In experiments on CaSnO3 (Pnma), the bulk modulus is 163 GPa.
Task: estimate the r2SCAN meta-GGA result for CaSnO3 in R-3.
Answer: incompressibility 138 GPa

Q: What does the study of adsorption in BEEF-vdW (on RPBE's structures) give for the (01-12) surface of Ti8C4N in R-3m?
A: The σ_BEEF-vdW(ΔE_ads(H)) is 0.13 eV.

Q: What does HSE06 hybrid DFT give for Nd3CuSnS7 in P63 (remark: 4f moments left out)?
A: The net magnetic moment μ is 0.00 μB per atom.

Task: estimate the r²SCAN+U result for V16RuTi7O32 in I-42m, tetragonal.
Answer: density 4.72 g/cm3, energy above the convex hull of competing phases 84 meV per atom and DOS(EF) 0.21 per eV per atom

Q: What does r2SCAN meta-GGA give for the (001) surface of GaPd5P in P4/mmm, tetragonal?
A: The surface energy is 1.42 J/m².

Task: estimate the r2SCAN meta-GGA result for Sc3Co2In4 in P-6 (remark: the magnetic order is undecided).
Answer: net magnetic moment μ 0.07 μB per atom

Q: What does r2SCAN meta-GGA give for a phosphorus interstitial in Al2Ti5C3 MAX phase?
A: The single-atom phosphorus binding energy in the host is 0.39 eV, the effective volume of one added phosphorus atom is 3.8 Å³ and the total magnetic moment of the cell with one extra P atom relative to the pristine cell is 0.00 μB.

Task: estimate the vdW-DF-cx result for PdTe2 in P-3m1.
Answer: net magnetic moment μ 0.00 μB per atom

Q: What does r2SCAN meta-GGA give for Tb6C3Se2 in C2/m?
A: The E_f is -1.14 eV/atom.

Q: What does r²SCANh give for Sc15Bi16AcO48 in R3, rhombohedral?
A: The V/N is 14.1 Å³ per atom.

Q: What does r2SCAN meta-GGA give for Pt7MoN16 in R-3?
A: The E_f is 0.37 eV/atom.

Q: What does G0W0 from r²SCAN (with r²SCAN's spin-orbit coupling added) give for Ba2GeSb2 in P21/c?
A: The calculated spin-orbit-corrected G0W0 minimum direct gap is 1.03 eV and the calculated difference between the direct and fundamental band gaps (G0W0+SOC) is 0.24 eV.

Q: What does rev-vdW-DF2 give for the (20-1) surface of TaSe3 in P21/m?
A: The work function is 5.41 eV.

Task: estimate the r²SCAN+rVV10 result for the (010) surface of Na2Ca2C3O9 in Amm2, orthorhombic.
Answer: surface energy 0.89 J/m²

Q: What does r2SCAN meta-GGA give for the (11-21) surface of Al3Zr5C in P63/mcm, hexagonal?
A: The surface energy is 1.95 J/m².

Task: estimate the HSE06 hybrid DFT result for Cd2Mg3Se5 in I-4m2, tetragonal.
Answer: hole Fermi surface complexity factor (HSE06) 0.9, HSE06 hole effective mass along the lightest direction 0.88 m_0, mh* in the heaviest direction (HSE06) 7.17 m_0, minimum vertical separation between the two highest valence bands near the VBM (HSE06) 0.08 eV, assured hole complexity factor calculated with the HSE06 hybrid functional 0.9 and assured valence-band density of states effective mass at the HSE06 level 1.15 m_0

Q: What does RPBE give for the (001) surface of Ta3Ti in Cmmm, orthorhombic (slab: large)?
A: The RPBE adsorption energy of H is -0.95 eV, the RPBE adsorption energy of N is -3.17 eV and the DFT-RPBE ΔΔE_ads(H − N) is 2.22 eV.

Q: What does r²SCAN, over all directions give for GaS in R-3m?
A: The CBM effective mass is 0.40 m_0.

Task: estimate the r²SCAN, by a search for non-collinear orders result for NiMn2 in Pnma, orthorhombic.
Answer: net magnetisation with non-collinear spins allowed 0.00 μB per formula unit

Task: estimate the r²SCAN+rVV10 result for MgCuNaTe2 in P2/m, monoclinic.
Answer: net magnetic moment μ 0.00 μB per atom

Task: estimate the r2SCAN meta-GGA result for MnCa4O6 in R-3c, rhombohedral.
Answer: highest magnetic moment on any atom 2.49 μB, net magnetization 0.00 T and E(lowest non-FM order) − E(FM) -4 meV per magnetic atom

Q: What does r²SCAN+rVV10 give for AlZnPS in R3m, rhombohedral?
A: The net magnetic moment μ is 0.00 μB per atom.

Task: estimate the r2SCAN meta-GGA result for the (101) surface of Cr2V3 in I4/mmm, tetragonal.
Answer: surface energy 2.68 J/m²

Q: What does r²SCAN+rVV10 give for Y5CuTe4 in I4/m?
A: The net magnetic moment μ is 0.00 μB per atom.